We ran HSE06 on r2SCAN+rVV10 geometries on a Pca2_1 Hf0.5Zr0.5O2 (101) slab in vacuum (8 cation layers) (polar axis: c, ordering: alternate Hf/Zr planes, surface substitution: O → NH, count on each face: 3 per 37 Å² cell) (remark: not checked against measurements) and found that its energy of the crystal that it was cut from relative to the bulk monoclinic (P21/c) phase is 66.5 meV per cation.

We ran PBEsol on r2SCAN+rVV10 geometries on a Pca2_1 HfO2 (101) slab in vacuum (10 cation layers) (polar c axis, bare surfaces) (remark: not checked against measurements) and found that its energy of the crystal that it was cut from relative to the bulk monoclinic (P21/c) phase is 60.0 meV per cation.

When a Pca2_1 ZrO2 (011) slab in vacuum (8 cation layers) (polar axis [001], HCl-covered surfaces (3 HCl/38 Å² each)) is calculated with PBEsol on r2SCAN+rVV10 geometries (remark: not checked against measurements), the energy of the crystal that it was cut from relative to the bulk monoclinic (P21/c) phase is 52.3 meV per cation.